Calculated properties

[DFT-r2SCAN] BaPd2Si2 (space group Cmcm): enthalpy of formation = -0.75 eV atom⁻¹